Computed values

Task: estimate the r²SCAN+SOC result for Bi2In3Ba [C2/m].
Answer: computed bandgap energy 0.0 eV

Q: What does PBEsol give for As substituting for Ga in spinel ZnGa2O4 [Fd-3m] (1 in 8)?
A: The ΔE_sub is 3.4 eV.

Task: estimate the r²SCAN result for GaCoMo4Se5S3 [Cm] (remark: doubtful: the cells may differ in a second way, such as a distortion that only some of them made, so their differences needn't come from the stated change).
Answer: formation energy referenced to the F-43m phases of Mo4CoGaS8 and Mo4CoGaSe8 20.78 meV/atom

Task: estimate the r²SCAN+rVV10 result for the (101) surface of NbNi [P4/mmm] (13.2 Å film).
Answer: vacuum work function 4.7 eV

Q: What does r²SCAN give for Mo substituting for Ti in Ti3Pt [Pm-3n] (1 in 24)?
A: The ΔE_sub is 0.1 eV.

Task: estimate the PBEsol result for TaSbO5 [Pmc21] (remark: doubtful: a reported test of magnetic order or of stability may not show what is said of it).
Answer: ρ 6.588 g cm⁻³

Task: estimate the PET-MAD-S 1.6 (machine-learned potential) result for InAu3Sc4 [R-3m].
Answer: VRH shear modulus G 39.63 GPa, VRH Young's modulus 104.5 GPa, stiffness matrix element C11 151.3 GPa, stiffness matrix element C12 73.87 GPa, stiffness matrix element C13 61.58 GPa and stiffness matrix element C33 164.1 GPa

Q: What does HSE12s give for a film with its surfaces parallel to the (110) planes of ZnTi2Zr3 (thickness ≈ 9 Å, V substituted for the outermost Ti)?
A: The DOS near EF (about ±0.2 eV) is 0.852 states/eV per atom.

Q: What does PBEsol give for a (100)-oriented surface of D022 Ni3Ta [I4/mmm] (7.2 Å thick layer)?
A: The DOS near EF (about ±0.2 eV) is 0.989 states/eV per atom.

Q: What does WC give for the (001) surface of Zr2CoSi2 [C2/m] (8.2 Å film) (remark: doubtful: it includes the strain energy of another functional's geometry)?
A: The surface energy γ is 2.2 J/m^2.

Q: What does PBEsol give for a (110)-oriented surface of InCoTiHf [P4mm] (6.3 Å thick layer)?
A: The computed bandgap energy is 0.0 eV.

Q: What does optPBE-vdW give for La2LiSbO6 [P21/c]?
A: The computed minimum vertical band gap is 4.561 eV.

Q: What does r²SCAN+rVV10 give for a (110)-oriented surface of Al3CoRhIr [P4mm] (8.3 Å thick layer)?
A: The vacuum work function is 5.0 eV.

Task: estimate the HSE06 result for a film with its surfaces parallel to the (10-10) planes of Bi2Sn3PdSr3 (with a thickness of about 14 Å, orientation given in the ordered crystal's own axes).
Answer: computed bandgap energy 0.0 eV

Q: What does LDA give for a (110)-oriented surface of CaF2-type FeSi2 (5.7 Å thick layer)?
A: The DOS near EF (about ±0.2 eV) is 0.681 states/eV per atom.

Task: estimate the PBEsol result for a (11-20)-oriented surface of SrGeF [R-3m] (8.1 Å thick layer).
Answer: EA 2.9 eV